Simulation summary

Q: What does PBE0-D3(BJ)//ωB97X-D3(BJ) give for the gas-phase ligand exchange WF6 + SiH2I2 → WF5I + SiH2FI (remark: not checked against measurements)?
A: The enthalpy of activation at 298 K (singlet pathway, from separated reactants) is 123.1 kJ mol⁻¹.

Q: What does r²SCAN+rVV10 give for polar o-ZrO$_2$ co-doped on the cation sublattice with Mg (3.12%) and Ta (6.25%) (cell and ions relaxed to zero stress, single Zr$_{29}$Ta$_2$MgO$_{64}$ SQS cell) (remark: not checked against measurements)?
A: The cell length a is 5.260 Å, the unit-cell dimension along the b axis is 5.043 Å and the unit-cell dimension along the c axis is 5.071 Å.

Task: estimate the r²SCAN+rVV10 result for a free-standing (101) film of 8 cation layers cut from polar orthorhombic (Pca21) Hf0.5Zr0.5O2 (polar axis c, Hf and Zr in alternate planes, with 1 × (NH2⁻ added on the positive face and H⁺ added on the negative face) per 37 Å² cell) (remark: not checked against measurements).
Answer: surface stress σ$_s$ parallel to the 5.04 Å side of the cell (+ tensile, − compressive) 0.25 N/m, in-plane surface stress normal to the 5.04 Å lattice vector (positive = tensile) 4.85 N/m and absolute shear surface stress along the 5.04 Å lattice vector 1.09 N/m

Q: What does r²SCAN+rVV10 give for HfCl4 adsorbed on amorphous Al$_2$O$_3$ bearing 7.2 fluorine atoms per square nanometer (slab cell with a surface area of 1.11 nm²) (remark: includes a rearrangement of the surface; one patch of a glass that a learned potential made; the slab has a lower form)?
A: The change in the cell's dipole moment on adsorption (positive if its positive end points outward) is -0.32 e Å, the ΔE$_{ZPE}$ of adsorption is 0.04 eV and the harmonic adsorption entropy at 250 °C and 1 bar is -192 J/(mol K).

Task: estimate the harmonic transition-state theory on optB88-vdW//rev-vdW-DF2 result for the reaction CH3CH2OH* → CH2CH2OH* + H* on W(110) (remark: the same calculation in rev-vdW-DF2 missed its lab check on barriers).
Answer: log10 of the rate constant of the forward reaction in s⁻¹ at 200 °C 5.2, log10 of the rate constant of the forward reaction in s⁻¹ at 300 °C 6.4, log10 of the rate constant of the forward reaction in s⁻¹ at 400 °C 7.1, log10(k$_{rev}$/s⁻¹) at 300 °C, per site at unit coverages 2.3 and log10 of the reactive sticking probability at 300 °C -1.6

Q: What does B2GP-PLYP-D3(BJ)//ωB97X-D3(BJ) give for the gas-phase dissociative electron attachment e⁻ + SnH3(NHtBu) → SnH3 + NHtBu⁻ (remark: not checked against measurements)?
A: The thermochemical reaction threshold ΔE(0 K) is 2.20 eV.

Task: estimate the DFT-r2SCAN result for Rh$_3$W (space group #194) (remark: not checked against measurements).
Answer: squared Drude plasma frequency (ħω_p)² along a 18.9 eV² and (ħω_p,c)² 23.6 eV²

Q: What does DFT-HSE06 give for a defect pair of a missing carbon atom and carbon-site chlorine in 4H-silicon carbide (space group #186) (4H polytype, charge +2, spin 1/2, on the quasi-cubic site of C and the quasi-cubic site of C, about C1 symmetry, nucleus: Cl with 3 Si at 2.23 to 2.29 Å, part of the defect, 3.59 Å from the atom with the most spin) (remark: the isotropic part lacks core polarization; in a test radical the isotropic part was over 25% off the all-electron value)?
A: The ³⁵Cl HFC tensor principal component (smallest in magnitude) is -7.20 MHz, the intermediate-magnitude principal value of the ³⁵Cl hyperfine tensor is -7.43 MHz and the ³⁵Cl principal hyperfine coupling constant of largest magnitude is -8.72 MHz.

Q: What does HISS give for a regular O atom near the interface of amorphous SiO2 on amorphous InGaZnO4 (1.5 Å into the amorphous SiO2 from interface 2, total charge +1, reaction: among the atoms of O-H, a step that breaks Ga-O, Zn-O, Zn-O and O-H and forms Ga-O and O-H) (remark: one path at one site in one model; a more direct path may be much lower; an end point may not be fully relaxed; more than one step, with one saddle converged; the path dips below its start; not checked against measurements)?
A: The forward reaction barrier is 1.20 eV.

Task: estimate the RPBE ΔSCF on r²SCAN+rVV10 geometries result for a Ge atom (in GeH3; bonded to 3 H, and to 3 Ru of the surface) of reacted GeH4 (split into GeH3 (on Ru) and H (on Ru)) on Ru(0001), with a quarter layer of O in hcp hollows (2×2) (coverage 0.99 per nm²) (remark: its lab check passed, but had no case like this; a 3p hole stands in for the 3d one; other products may be lower).
Answer: Ge 3d5/2 XPS peak position on a Fermi-referenced binding-energy scale calibrated with one measured line 29.32 eV

Q: What does rev-vdW-DF2 on r²SCAN+rVV10 geometries give for a lone yttrium (Y) atom on free-standing monolayer h-BN with a six-atom vacancy (one ring) singly H-terminated at each of 6 rim atoms (remark: the same calculation in r2SCAN+rVV10 missed its lab check)?
A: The depth of the deepest binding site below the free-atom energy (positive if bound) is 1.01 eV, the relative energy of the permeation transition state (reference: isolated atom) is -0.25 eV, the energy at the most stable site relative to an adatom on the pristine sheet is -0.44 eV and the ΔE$_{TS}$ for passing through the sheet (ref. adatom on pristine sheet) is 0.32 eV.

Q: What does scalar-relativistic r²SCAN give for a free pair of neutral gallium and selenium atoms (lowest-energy spin-unrestricted solution found)?
A: The S² expectation value at an internuclear distance of 0.6 Å is 0.75, the S² expectation value at an internuclear distance of 0.7 Å is 0.76, the S² expectation value at an internuclear distance of 0.8 Å is 0.75, the S² expectation value at an internuclear distance of 0.9 Å is 0.75, the S² expectation value at an internuclear distance of 1 Å is 0.75 and the S² expectation value at an internuclear distance of 1.1 Å is 0.75.

Task: estimate the RPBE//rev-vdW-DF2 result for the SiH$_2$F adsorbate on a Si/Ti-terminated (131) slab of C54-type TiSi$_2$ (bulk axes a < b < c) (remark: the same calculation in rev-vdW-DF2 missed its lab check).
Answer: E$_{form}$ (ref. HF(g), SiH$_4$(g), H$_2$(g)) -2.03 eV

Task: estimate the transition-state theory on rev-vdW-DF2//r²SCAN+rVV10 (no better than guessing on published processes) result for the initial uptake of (1-ethyl-1,4-cyclohexadiene)(ethylbenzene)ruthenium after the inhibitor aniline (100 Pa; a full layer wherever it stays) on uncovered Ru(0001) compared with a SiOCH surrogate, methylated amorphous SiO$_2$ carrying 2.8 Si-bound CH$_3$ and 1.4 OH per nm² (precursor gas at 10 Pa) (remark: this method missed its lab check on sticking probabilities; first steps on ideal surfaces, not a film's selectivity; one patch of a glass that a learned potential made; the limits are for a further step that takes 1 s or no time; the slab may have a lower form; this approach missed its lab check on selectivity; uptake on Ru(0001) is rough; uptake on SiOCH is rough).
Answer: lower bound on log10 of the ratio of uptake rates, Ru(0001) to SiOCH, at 150 °C 0.4, lower bound on log10 of the ratio of uptake rates, Ru(0001) to SiOCH, at 250 °C 0.7, lower bound on log10 of the ratio of uptake rates, Ru(0001) to SiOCH, at 350 °C 1.0, upper limit of the log10 uptake-rate ratio Ru(0001)/SiOCH at 150 °C 2.9, upper limit of the log10 uptake-rate ratio Ru(0001)/SiOCH at 250 °C 5.4 and upper limit of the log10 uptake-rate ratio Ru(0001)/SiOCH at 350 °C 6.3

Task: estimate the B3LYP-D4/C-PCM result for the transition state in the aqueous cleavage of the Sn-O bond of Sn(OH)3-OSn(OH)3 (a cluster model of SnO2) by acid hydrolysis with H3O⁺ (no further explicit waters, etchant at 1 mol/L, hydrolysis; at this point: Sn-O breaks and H transfer).
Answer: Sn–O distance to the leaving group 3.046 Å and imag. freq. (abs. value) 61 cm⁻¹

Task: estimate the r²SCAN on HSE06 geometries result for a defect pair of silicon-site boron and silicon-site boron in alpha-quartz silica (-1 charge state, S = 1/2, symmetry close to C1).
Answer: summed spin population Σρ(B) -0.03 electrons, summed spin population Σρ(O) 1.02 electrons and summed spin population Σρ(Si) 0.00 electrons

Q: What does rev-vdW-DF2 give for solid Ga(C14H26N3)(Et)2 (C14H26N3 has SMILES CC(C)(C)NCc1ccc(CNC(C)(C)C)[n-]1) (molecular crystal, space group P21/c, 4 formula units per primitive cell, hypothetical packing copied from the Al analogue)?
A: The D$_{calc}$ is 1.273 g/cm^3 and the unique-axis length is 17.697 Å.

Task: estimate the r²SCAN+rVV10 result for polar orthorhombic (Pca21) HfO$_2$ with Sn on 25% of the cation sites (at zero stress, single quasirandom Hf$_{24}$Sn$_8$O$_{64}$ supercell without domain walls, tensor axes: 1 long axis, 3 along P (P = 0 in fluorite)) (remark: not checked against measurements).
Answer: piezoelectric modulus d$_{33}$ -8.2 pm/V, piezoelectric modulus d$_{31}$ -27.8 pm/V, piezoelectric modulus d$_{32}$ 0.8 pm/V, piezoelectric modulus d$_{15}$ -12.7 pm/V, piezoelectric modulus d$_{24}$ 1.6 pm/V and thin-film piezoelectric coefficient d33,f along c, substrate-clamped -8.18 pm/V

Task: estimate the DFT-r2SCAN result for the Ti_Mo + H_i defect complex in molybdenum (space group #229) (supercell size: 108 sites).
Answer: Ti–H distance in the lowest-energy configuration found 1.83 Å

Task: estimate the DFT-HSE06 result for AlN (wurtzite), Lu content 16.7% of cation sites (zero stress, one Al$_{40}$Lu$_8$N$_{48}$ special quasirandom structure (SQS), single-domain) (remark: not checked against measurements).
Answer: elastic tensor component C$_{11}$ 333 GPa, elastic tensor component C$_{12}$ 141 GPa, elastic tensor component C$_{13}$ 122 GPa, elastic tensor component C$_{33}$ 286 GPa and elastic tensor component C$_{44}$ 104 GPa

Task: estimate the CCSD(T)//PBE0-D3(BJ) result for the gas-phase reaction AlMe2(tBu) → AlHMe2 + Me2C=CH2 (remark: the same calculation in ωB97M-V missed its lab check).
Answer: single-step enthalpy barrier at 298 K 129.7 kJ mol⁻¹

Q: What does harmonic transition-state theory on r²SCAN+rVV10//rev-vdW-DF2 give for the dissociation of Mo(NH$_2$)(OH)* into Mo(NH$_2$)* and OH* on Mo/N-terminated β-Mo$_2$N(001) (remark: the same calculation in rev-vdW-DF2 missed its lab check on barriers; the program warned about an electronic state)?
A: The log10 of the rate constant of the forward reaction in s⁻¹ at 200 °C is -1.7, the log10 of the rate constant of the forward reaction in s⁻¹ at 300 °C is 0.9, the log10 of the rate constant of the forward reaction in s⁻¹ at 400 °C is 2.7 and the log10(k$_{rev}$/s⁻¹) at 300 °C, per site at unit coverages is 9.8.

Q: What does LC-ωPBE-D3(BJ)/SMD//B3LYP-D4 give for the aqueous cleavage of the Si-Ge bond of Si(OSiH3)3-GeH3 (a cluster model of SiGe under its native oxide) by F⁻ (3 additional explicit water molecules, 1 M etchant, associative mechanism) (remark: this method missed its lab check)?
A: The ΔG(TS4) vs. separated reactants (H transfer, 25 °C) is 59.0 kJ mol⁻¹ and the free energy of the product complex with respect to the isolated reactants at 25 °C is -58.1 kJ mol⁻¹.

Q: What does DD-PBE0 on HSE06 geometries give for a defect pair of the fluorine interstitial and indium-site germanium in bixbyite indium oxide (charge +1, spin 1/2, on the In site with 6 O at a mean 2.18 Å, about C1 symmetry, nucleus: In with 6 O at 2.12 to 2.28 Å, 3.55 Å from the atom with the most spin) (remark: a lower, rearranged state exists)?
A: The indium-115 quadrupole coupling constant eQV_zz/h is 144 MHz and the site spin magnetisation (Voronoi-cell integration) is -0.001 electrons.